Simulation summary

Crystal & Space group & Case & Method & Work function φ [eV] \\
\hline
LaTi$_{6}$O$_{12}$ (40$\bar{1}$) & C2/m, no. 12 & - & r2SCAN & 4.0 \\
La$_{3}$Mn$_{4}$Sn$_{4}$ (011) & Immm, no. 71 & - & r2SCAN & 3.1 \\
Co$_{3}$Ga$_{2}$Ge (131) & Cmmm, no. 65 & - & r2SCAN & 4.7 \\
FeCo4Ni7 & P-1 & (1-21) surface & r2SCAN & 5.0 \\
BaPtIn$_{2}$ (041) & Cmcm, no. 63 & - & r2SCAN & 3.1 \\
La$_{2}$AgAuCd (120) & Cmmm, no. 65 & - & r2SCAN & 3.4 \\
ScIr$_{2}$Si$_{2}$ (001) & I4/mmm, no. 139 & - & r2SCAN & 3.2 \\
tetragonal Pt2 Si2 Sm1 & P4/nmm & (103) facet & r2SCAN & 4.2 \\
Fe$_{3}$GaSn$_{2}$ (10$\bar{1}$0) & P6/mmm, no. 191 & - & r2SCAN & 4.5 \\
Fe$_{2}$Al$_{9}$ (10$\bar{2}$) & P2$_{1}$/c, no. 14 & - & r2SCAN & 4.1 \\
Fe$_{5}$Ir$_{7}$ (201) & Cmmm, no. 65 & - & r2SCAN & 5.2 \\
Ta$_{2}$Cr$_{2}$C$_{3}$ (10$\bar{1}$7) & R$\bar{3}$m, no. 166 & - & r2SCAN & 3.9 \\